Simulation summary

compound & space group & case & theory & remark & result \\
\hline
the reaction CH3N(CH2)CH2CHN(CH3)CH3* → CH3N(CH2)CH2CHN(CH2)CH3* + H* on Co/Si-terminated CoSi(100) & - & - & r2SCAN+rVV10//rev-vdW-DF2 & the same calculation in rev-vdW-DF2 missed its lab check; the slab's lower magnetic state isn't used & activation barrier from the adsorbed reactant 0.84 eV \\
MoO(HCl)(NH)Cl adsorbed on the Mo/N-terminated (001) surface of β-Mo2N & - & - & r2SCAN+rVV10//rev-vdW-DF2 & the same calculation in rev-vdW-DF2 missed its lab check; some starts fell apart, so it may be short-lived & formation energy (against Mo(s), HCl(g), NH3(g), H2O(g) and H2(g)) -3.59 eV \\
Pb-doped, O-deficient tetragonal HfO2 (P42/nmc) with Pb on 3.12% of cation sites and compensating vacancies on 1.56% of O sites & - & relaxed lattice parameters and positions (zero stress), one Hf31PbO63 SQS, no configurational averaging & r²SCAN & not checked against measurements; the tetragonal cell is distorted, and is tetragonal only on average & mean optical permittivity 4.77 \\
HF on the fluorinated (001) surface of monoclinic ZrO2 carrying 7.5 bridging F atoms per nm² & - & coverage 0.93 per nm², reacted: split into F (on Zr) and H (on O), 1 F-H bond opened & RPBE-D3//r2SCAN+rVV10 & not checked against measurements & reactive adsorption energy from the gas (negative if exothermic) -1.12 eV \\
additional rhodium atom in the amorphous Ti47N33O20 matrix & - & relaxed from the largest voids, site-averaged & PBEsol on r2SCAN geometries & the same calculation in r2SCAN missed its lab check; a learned potential made the glass; the glass settled further at some sites; some hops end in hardly any well; single hops understate the barrier to diffusion & barrier of the easiest single hop 1.21 eV; solution energy at the easiest hop's saddle (against bulk Rh) 2.12 eV \\
a-Si3N4 with 4.3 NH2/nm² and 4.3 NH/nm² & - & reaction N-H* + Hf(MeCp)2Me(OMe) → N-Hf(MeCp)2(OMe)* + CH4 (Hf(MeCp)2Me(OMe) = methoxo(methyl)bis(methylcyclopentadienyl)hafnium) at a full inhibitor layer of acetylacetone (enol) (bound by Hacac + NH2* → C5H7O2* + NH3; 3.4 per nm²), less one molecule per cell,, surface cell area 1.16 nm² & HSE06-D3(BJ)//r2SCAN+rVV10 & not checked against measurements; its edge-sharing tetrahedra may be unusually reactive; one patch of a glass that a learned potential made; the separated products may be too high; the slab has a lower form & reaction energy (from the separated reactants to the separated products) -0.05 eV \\
reactant complex of the gas-phase oxidative addition MoCp2 + SiH2Cl2 → Mo(SiH2Cl)Cp2Cl & - & spin multiplicity 3 & ωB97X-D3(BJ) & - & Si-Cl distance (bond that the reaction breaks) 2.04 Å; Si-Cl Mayer bond order (bond that the reaction breaks) 1.15; Mo-Si distance (bond that the reaction forms) 4.39 Å; Mo-Si Mayer bond order (bond that the reaction forms) 0.00; Mo-Cl distance (bond that the reaction forms) 4.42 Å; Mo-Cl Mayer bond order (bond that the reaction forms) 0.00 \\
B at the Mo(110)/N-terminated wurtzite AlN(000-1) coincidence interface & - & lowest-energy site, one solute atom per 0.84 nm², 6:5 surface unit cell match, twist angle 19.5°, AlN strain 1.4% and -0.6% & r²SCAN & an idealized interface, with no sites tried inside the AlN & shortest B-Mo distance from the solute 2.17 Å; Bader charge of the B solute -0.89 e; Voronoi volume of the B solute 11.9 Å³ \\
O vacancy with added H and F near the interface of amorphous Al2O3 on amorphous InGaZnO4 & - & d_int = 0.7 Å (in a-InGaZnO4, from interface #2) & HSE & one site in one model; not checked against measurements & binding energy (positive if bound) relative to a free H atom and a free F atom (charge +1 before and after) 7.19 eV; binding energy (positive if bound) relative to a free H atom and a free F atom (charge 0 before and after) 7.81 eV \\
alpha-Al2O3 & R-3c & missing Al atom, charge 0, spin 3/2, about C3 symmetry, nucleus: Al with 6 O at 1.85 to 1.97 Å, 4.0 Å from the atom with the most spin, mean of 3 alike & DD-PBE0 on HSE06 geometries & the ground state is unsure; the isotropic part lacks core polarization & isotropic ²⁷Al hyperfine coupling a 1.67 MHz; axial ²⁷Al hyperfine coupling b (A∥ = a + 2b) 0.61 MHz \\
monoclinic (P21/c) HfO2 with Sn on 6.25% of the cation sites and uncompensated vacancies on 3.12% of the O sites & - & stress-free, one quasi-random Hf30Sn2O62 cell & GGA-PBEsol & not checked against measurements & shortest edge of the pseudocubic cell 5.076 Å; middle edge of the pseudocubic cell 5.172 Å; longest edge of the pseudocubic cell 5.279 Å \\
amorphous InGaZnO4 & - & O atom (bonded to 1 In, 2 Ga and 1 Zn; 2.59 Å from the defect) at interstitial H (charge -1; as H on metal; nearest metals Zn at 1.6 Å, Zn at 1.7 Å, In at 3.2 Å, In at 3.2 Å and Ga at 3.3 Å) & LAK on r2SCAN geometries & such values missed their lab check; a learned potential made the glass; usually not the lowest form at this charge & quadrupole coupling C_Q of ¹⁷O -1.74 MHz \\
aminated monoclinic HfO2(001) with bridging NH2 and OH densities of 3.8 and 3.8 nm⁻² & - & etch step *Hf + *NH2 + HCl(g) → *Hf-Cl + NH3(g) (HCl turning NH2 into NH3), 1.06 nm² supercell & rev-vdW-DF2//r2SCAN+rVV10 & not checked against measurements; a better way to the gas may need less; the surface is metastable, as it has a lower form & desorption energy of the gaseous product 1.06 eV \\
t-HfO2 (P42/nmc) with 3.12% N on the anion sites and 1.56% compensating O vacancies (per O site) & - & pseudomorphic to the polar phase's (111) plane biaxially strained by -2%, adopting its own minimum-energy orientation, Hf32O61N2 cell & r²SCAN & not checked against measurements; the tetragonal cell is distorted, and is tetragonal only on average & shortest edge of the pseudocubic cell 5.074 Å; middle edge of the pseudocubic cell 5.090 Å; longest edge of the pseudocubic cell 5.214 Å \\
bare tetragonal W2N(001), of the β-Mo2N type & - & aniline adsorbed, supercell area 1.46 nm², p_gas = 10 Pa & transition-state theory on rev-vdW-DF2//r2SCAN+rVV10 & not checked against measurements; its electronic state is in doubt; the slab has a lower form & log10 of the equilibrium fractional coverage by the intact molecule, ignoring reactions (250 °C) 0.0 \\
layered hexagonal Al0.67Sc0.33N, held flat, with Hf substituted on 18.8% of cation sites and 6.25% of cation sites left vacant for charge compensation & - & relaxed lattice parameters and positions (zero stress), one Al20Sc16Hf9N48 SQS, no configurational averaging & GGA-PBEsol & not checked against measurements & lattice constant a 3.529 Å; lattice constant c 4.378 Å \\